Calculated properties

| Compound | Symmetry | System | Theory | Result |
|---|---|---|---|---|
| L12 PdCu3 | Pm-3m | -1% uniaxial strain along [111] | DFT (r2SCAN) | density of states within about 0.2 eV of the Fermi energy 0.354 states/eV per atom; mean Fermi velocity ⟨v_F⟩ 7.324 10⁵ m/s; strain-induced change in total energy 0.779 meV atom⁻¹; uniaxial normal stress (compression negative) -2.018 GPa |
| PtCa8 | Fm-3m, cubic | - | DFT (r2SCAN) | volume per atom 39.5 Å³/atom |
| BiAg | Cmcm, orthorhombic | - | DFT (PBEsol) | volume per atom 23.6 Å³/atom |
| CsCl-type AlRe | - | on the lattice of MnAl | CHGNet 0.3.0 (machine-learned potential) | bulk modulus 438 GPa |